Within r²SCAN, CdSe2O5 [C2/c] is found to have a shear modulus of 16 GPa and a Young's modulus of 41 GPa.

Within r²SCAN, Pd₂₅Ge₉ [No. 147] is found to have a shear modulus of 37 GPa and a Young's modulus of 103 GPa.

Within r²SCAN, Fe₂Co₃Si [No. 164] is found to have a shear modulus of 122 GPa and a Young's modulus of 307 GPa.

Within r²SCAN, NaCaYCdF₈ [No. 47] is found to have a shear modulus of 40 GPa and a Young's modulus of 104 GPa.

Ca₃Bi₂Sb [No. 193] was studied in r2SCAN+rVV10, where its shear modulus equals 19 GPa and its Young's modulus equals 50 GPa.

Within r²SCAN, Zr₄RhCu [No. 123] is found to have a shear modulus of 49 GPa and a Young's modulus of 131 GPa.

Within r2SCAN+rVV10, Na3SiTe3 [P21/c] is found to have a shear modulus of 11 GPa and a Young's modulus of 28 GPa.

Within r2SCAN+rVV10, NbRuB [No. 51] is found to have a shear modulus of 149 GPa and a Young's modulus of 383 GPa.

Zr₃AuN [No. 63] was studied in r²SCAN, where its shear modulus equals 75 GPa and its Young's modulus equals 196 GPa.

Ca₃VN₃ [No. 63] was studied in r²SCAN, where its shear modulus equals 55 GPa and its Young's modulus equals 138 GPa.

ditungsten trinitride [No. 8] was studied in r²SCAN, where its shear modulus equals 197 GPa and its Young's modulus equals 481 GPa.

Sc4TiCo5 [P4/mmm] was studied in r2SCAN+rVV10, where its shear modulus equals 73 GPa and its Young's modulus equals 180 GPa.

Within r²SCAN, NiAuBi3 [P21/m] is found to have a shear modulus of 16 GPa and a Young's modulus of 43 GPa.

Sr₅Ag₂ [No. 15] was studied in r²SCAN, where its shear modulus equals 7 GPa and its Young's modulus equals 18 GPa.

Within r2SCAN+rVV10, Na₄OBr₂ [No. 139] is found to have a shear modulus of 18 GPa and a Young's modulus of 45 GPa.

Within r²SCAN, CaPbTi₂O₆ [No. 38] is found to have a shear modulus of 51 GPa and a Young's modulus of 130 GPa.

Ta₄C₃N [No. 221] was studied in r²SCAN, where its shear modulus equals 213 GPa and its Young's modulus equals 530 GPa.

Sb(TeO₃)Cl [No. 62] was studied in r2SCAN+rVV10, where its shear modulus equals 14 GPa and its Young's modulus equals 37 GPa.

Sc₂Nb₃Si₃ [No. 63] was studied in r²SCAN, where its shear modulus equals 91 GPa and its Young's modulus equals 226 GPa.

AgCdGaSe₃ [No. 8] was studied in r2SCAN+rVV10, where its shear modulus equals 14 GPa and its Young's modulus equals 39 GPa.

Within r²SCAN, YCu₄Si₂ [No. 65] is found to have a shear modulus of 68 GPa and a Young's modulus of 173 GPa.

YZr3N4 [Cmmm] was studied in r²SCAN, where its shear modulus equals 160 GPa and its Young's modulus equals 393 GPa.

Within r2SCAN+rVV10, ordered ThMg₁.₅Cd₀.₅ [No. 194] is found to have a shear modulus of 35 GPa and a Young's modulus of 86 GPa.

Fe₂Co₄GaSi [No. 123] was studied in r²SCAN, where its shear modulus equals 115 GPa and its Young's modulus equals 292 GPa.

Within r²SCAN, TmRuP [No. 189] is found to have a shear modulus of 96 GPa and a Young's modulus of 241 GPa.

Ba₇Sr₈MoO₁₆ [No. 12] was studied in r²SCAN, where its shear modulus equals 43 GPa and its Young's modulus equals 110 GPa.

Within r2SCAN+D4, NdOSe [No. 64] is found to have a shear modulus of 47 GPa and a Young's modulus of 121 GPa.

pentatungsten trisilicide [No. 140] was studied in r²SCAN, where its shear modulus equals 137 GPa and its Young's modulus equals 354 GPa.

Within r²SCAN, W₇Mo₂₄Fe [No. 225] is found to have a shear modulus of 129 GPa and a Young's modulus of 336 GPa.

Within r²SCAN, MgGa₂SiN₄ [No. 121] is found to have a shear modulus of 111 GPa and a Young's modulus of 280 GPa.

Nb₅Mo [No. 123] was studied in r2SCAN+rVV10, where its shear modulus equals 40 GPa and its Young's modulus equals 111 GPa.

Within r²SCAN, Pd2Ga [Pnma] is found to have a shear modulus of 48 GPa and a Young's modulus of 132 GPa.